Computed values

[r2SCAN ΔSCF on r2SCAN+rVV10 geometries] chlorine-passivated Si(100)-2×1 surface with a single Cl on every dimer atom, surface Si atom (bonded to Cl and 2 Si, and to O of the adsorbate; 1.9 Å below the adsorbate-free surface's top heavy atom) beside reacted butanal (inserted into a surface Si-Si bond), coverage 0.85 per nm² (remark: other products may be lower): core-level Si 2p3/2 binding energy (from the vacuum level of the adsorbate-free surface, calibrated to one measured line) = 106.39 eV, core-level Si 2p3/2 binding-energy shift (relative to the substrate's own line) = 1.47 eV, initial-state part of the Si 2p3/2 shift (relative to the substrate's own line) = 0.90 eV, final-state (screening) part of the Si 2p3/2 shift (relative to the substrate's own line) = 0.57 eV
[PBEsol ΔSCF on r2SCAN+rVV10 geometries] α-cristobalite SiO2(101) surface with 4.9 single silanol groups per nm², Si atom (in Cl4H2NSi2; bonded to N, Cl and Si, and to O of the surface) of the adsorbed product of the step O-Si(SiCl3)Cl2* + NH3 → O-Si(SiCl3)Cl(NH2)* + HCl (earlier: Si2Cl6 binds at O-H and loses Cl as HCl; SiCl3 = trichlorosilyl), coverage 0.61 per nm² (remark: its lab check passed, but had no case like this; the product may have lower forms): core-level Si 2p3/2 binding energy (from the vacuum level of the adsorbate-free surface, calibrated to one measured line) = 108.03 eV, core-level Si 2p3/2 binding-energy shift (relative to the substrate's own line) = -0.37 eV